DFT results

NbAs₂(001) (C2/m)/GaN(101̄0) (P6₃mc) by r2SCAN+rVV10 (remark: this method failed a lab check: work of separation) => work per unit area to separate the interface into two free surfaces 2.16 J/m²
KMgF₃(100) (Pm3̄m)/HfPdSn(100) (F4̄3m) by r2SCAN+rVV10 => work per unit area to separate the interface into two free surfaces 0.584 J/m², closest atomic contact across the interface 2.12 Å, dipole-induced potential shift at the interface -1.40 eV
BaSrTi₂O₆(100) (I4mm) [perovskite (110)]/Li₂S(110) (Fm3̄m) by r2SCAN+rVV10 => work per unit area to separate the interface into two free surfaces 1.21 J/m², closest atomic contact across the interface 1.98 Å, dipole-induced potential shift at the interface -1.25 eV
NaBr(100) (Fm3̄m)/LiO(101̄2) (P6₃/mmc) by r2SCAN+rVV10 => work per unit area to separate the interface into two free surfaces 0.532 J/m², closest atomic contact across the interface 2.23 Å, dipole-induced potential shift at the interface -0.339 eV
VB₂(101̄1) (P6/mmm)/Li₃Sb(111) (Fm3̄m) by r2SCAN+rVV10 (remark: this method failed a lab check: work of separation) => work per unit area to separate the interface into two free surfaces 1.36 J/m²
Au(111) (Fm3̄m)/AlSb(111)B (F4̄3m) by r2SCAN+rVV10 (remark: this method failed a lab check: work of separation) => work per unit area to separate the interface into two free surfaces 1.61 J/m²
VIr₃(100) (Pm3̄m)/TiAl₃(001) (I4/mmm) by r2SCAN+rVV10 => work per unit area to separate the interface into two free surfaces 6.52 J/m², closest atomic contact across the interface 2.60 Å, interfacial contact potential 1.02 eV
CuAl(101̄) (C2/m)/Cu₃AsS₄(110) (Pmn2₁) by r2SCAN+rVV10 (remark: this method failed a lab check: work of separation) => work per unit area to separate the interface into two free surfaces 1.71 J/m²
Ta₃S₂(010) (Aem2)/AlN(112̄0) (P6₃mc) by r2SCAN+rVV10 (remark: this method failed a lab check: work of separation) => work per unit area to separate the interface into two free surfaces 0.358 J/m²
W(110) (Im3̄m)/PdCoO₂(011̄2) (R3̄m) by r2SCAN+rVV10 => work per unit area to separate the interface into two free surfaces 3.76 J/m², closest atomic contact across the interface 1.97 Å, interfacial contact potential 0.0495 eV
GaP(110) (F4̄3m)/InS(100) (Pnnm) by r2SCAN+rVV10 => work per unit area to separate the interface into two free surfaces 0.657 J/m², closest atomic contact across the interface 2.30 Å, dipole-induced potential shift at the interface -0.101 eV
Bi₄Ge₃O₁₂(100) (I4̄3d)/TiO₂(112) (I4₁/amd) by r2SCAN+rVV10 => work per unit area to separate the interface into two free surfaces 0.917 J/m², closest atomic contact across the interface 1.75 Å, dipole-induced potential shift at the interface -0.434 eV
P63/mmc La(0001) on R-3c Ga2O3(0001) by r2SCAN+rVV10 (remark: this method failed a lab check: work of separation) => work per unit area to separate the interface into two free surfaces 2.68 J/m²
Zr₃Te(100) (I4̄)/PbTiO₃(100) (P4mm) by r2SCAN+rVV10 (remark: this method failed a lab check: work of separation) => work per unit area to separate the interface into two free surfaces 2.68 J/m²
SrBi₂Ta₂O₉(110) (Cmc2₁)/Ca₂SnO₄(010) (Pbam) by r2SCAN+rVV10 => work per unit area to separate the interface into two free surfaces 1.67 J/m², closest atomic contact across the interface 2.19 Å, dipole-induced potential shift at the interface 1.11 eV
SrF₂(111) (Fm3̄m)/Al₂O₃(0001) (R3̄c) by r2SCAN+rVV10 => work per unit area to separate the interface into two free surfaces 1.08 J/m², closest atomic contact across the interface 1.77 Å, dipole-induced potential shift at the interface -0.307 eV
SnO(001) (P4/nmm)/SrTiO₃(100) (Pm3̄m) by r2SCAN+rVV10 => work per unit area to separate the interface into two free surfaces 0.579 J/m², closest atomic contact across the interface 3.03 Å, dipole-induced potential shift at the interface -1.05 eV
LaScO₃(100) (Pnma)/YScO₃(001) (Pnma) by r2SCAN+rVV10 => work per unit area to separate the interface into two free surfaces 2.90 J/m², closest atomic contact across the interface 2.06 Å, dipole-induced potential shift at the interface 0.0668 eV
Im-3m Na(111) on R-3m PdCoO2(0001), fit 4 by r2SCAN+rVV10 => work per unit area to separate the interface into two free surfaces 3.71 J/m², closest atomic contact across the interface 2.13 Å, interfacial contact potential -5.24 eV
HoTl(111) (Pm3̄m)/AlGaN₂(010) (Pmc2₁) [wurtzite (10-10)] by r2SCAN+rVV10 (remark: this method failed a lab check: work of separation) => work per unit area to separate the interface into two free surfaces 2.18 J/m²
NiB(111) (Cmcm)/SnO₂(100) (P4₂/mnm), coincidence cell 2 by r2SCAN+rVV10 (remark: this method failed a lab check: work of separation) => work per unit area to separate the interface into two free surfaces 1.70 J/m²
SrS(100) (Fm3̄m)/AuI(001) (P4₂/ncm) by r2SCAN+rVV10 => work per unit area to separate the interface into two free surfaces 0.272 J/m², closest atomic contact across the interface 3.84 Å, dipole-induced potential shift at the interface -0.110 eV
YSi₂(101̄0) (P6/mmm)/SrTiO₃(100) (Pm3̄m), coincidence cell 4 by r2SCAN+rVV10 (remark: this method failed a lab check: work of separation) => work per unit area to separate the interface into two free surfaces 1.07 J/m²
CaS(100) (Fm3̄m)/InGaAs₂(001) (P4̄m2) [zincblende (100)], coincidence cell 2 by r2SCAN+rVV10 => work per unit area to separate the interface into two free surfaces 0.811 J/m², closest atomic contact across the interface 2.81 Å, dipole-induced potential shift at the interface -1.20 eV